Calculated properties

Crystal & Case & Theory & Remark & Result \\
\hline
Mn impurity at the bcc-Mo Σ13(510)[001] STGB & one impurity atom per 0.76 nm² & RPBE & only its sign in r2SCAN was checked against measurements & effect of solute on work of separation, per solute atom, Rice-Wang (positive = cohesion-enhancing, negative = embrittling), without solute rearrangement to other surface sites -0.37 eV \\
the reactant complex of the gas-phase protolysis Ti(OH)2F2 + H2O → Ti(OH)3F + HF & singlet & ωB97X-D3(BJ) & - & H-F bond distance (bond that forms during the reaction) 2.42 Å; Mayer bond index of the H-F bond that the reaction creates 0.00 \\